Calculated properties

wurtzite CdS, +2% axial strain in the [0001] direction by AM05 → theoretical band gap 1.12 eV [observed: unstrained CdS (wurtzite, P63mc): band gap = 2.41 eV (direct)]
Sb2SnSe5 (space group P1) by r2SCAN+D3(BJ) → lattice constant a 6.546 Å, lattice constant b 6.846 Å, lattice constant c 7.013 Å, density 4.705 g/cm³, mean distance to the nearest neighbour 2.561 Å, shortest distance from Sn to its first shell of neighbours 2.545 Å